A-site-ordered perovskite GdMn₄Cu₃O₁₂, neutral copper-on-manganese antisite defect, 40-site supercell / PBEsol / mean outward NN displacement Δr around the defect 0.083 Å / maximum host-atom displacement 0.084 Å
AuAsTe (space group Pca21), neutral Au-on-As antisite, 24-atom cell / r2SCAN+D3(BJ) / mean outward NN displacement Δr around the defect 0.040 Å / maximum host-atom displacement 0.311 Å